Computed values

At the DFT-r2SCAN level, rhombohedral barium tin phosphide (BaSn2P2) (R-3m) shows a m*_e along the lightest axis of 0.24 m_0, an electron effective mass in the heaviest direction of 0.96 m_0, an electron effective mass for density of states calculations of 0.88 m_0, an energy of the next band above the CBM at the same k-point, relative to the CBM of 0.98 eV, a smallest vertical gap to the next band up among states near the conduction band edge of 0.58 eV and an energy separation between the CBM and the opposite-spin conduction band edge of 0.00 eV.
At the a calculation of effective masses (r2SCAN on HSE06's structure, without spin-orbit coupling) level, wurtzite AlN shows a m*_e along the lightest axis of 0.31 m_0, an electron effective mass in the heaviest direction of 0.32 m_0, an electron effective mass for density of states calculations of 0.31 m_0, an energy of the next band above the CBM at the same k-point, relative to the CBM of 2.62 eV, a smallest vertical gap to the next band up among states near the conduction band edge of 2.54 eV and an energy separation between the CBM and the opposite-spin conduction band edge of 0.00 eV.
According to a calculation of effective masses (r2SCAN on HSE06's structure, without spin-orbit coupling), cubic magnesium oxide (MgO) (Fm-3m) has a m*_e along the lightest axis of 0.37 m_0, an electron effective mass in the heaviest direction of 0.37 m_0, an electron effective mass for density of states calculations of 0.37 m_0, an energy separation between the CBM and the opposite-spin conduction band edge of 0.00 eV, an avg. m_h* of 2.24 m_0 and a smallest principal effective mass of holes of 2.24 m_0.
At the r2SCAN+rVV10 level, rhombohedral GeAs2S6 (R3) shows a m*_e along the lightest axis of 0.29 m_0, an electron effective mass in the heaviest direction of 0.33 m_0, an energy of the next band above the CBM at the same k-point, relative to the CBM of 1.67 eV, a smallest vertical gap to the next band up among states near the conduction band edge of 1.56 eV, an energy separation between the CBM and the opposite-spin conduction band edge of 0.00 eV and a smallest principal effective mass of holes of 1.63 m_0.
At the a calculation of effective masses (r2SCAN on HSE06's structure, without spin-orbit coupling) level, orthorhombic indium aluminum nitride (InAl2N3) (Cmc21) shows a m*_e along the lightest axis of 0.28 m_0, an electron effective mass in the heaviest direction of 0.29 m_0, an electron effective mass for density of states calculations of 0.28 m_0, an energy of the next band above the CBM at the same k-point, relative to the CBM of 2.41 eV, a smallest vertical gap to the next band up among states near the conduction band edge of 2.33 eV and an energy separation between the CBM and the opposite-spin conduction band edge of 0.00 eV.
At the r2SCAN+D4 level, cubic IrSbTe (P213) shows a m*_e along the lightest axis of 0.91 m_0, an electron effective mass in the heaviest direction of 0.91 m_0, an electron effective mass for density of states calculations of 0.87 m_0, an energy of the next band above the CBM at the same k-point, relative to the CBM of 0.41 eV, a smallest vertical gap to the next band up among states near the conduction band edge of 0.28 eV and an energy separation between the CBM and the opposite-spin conduction band edge of 0.00 eV.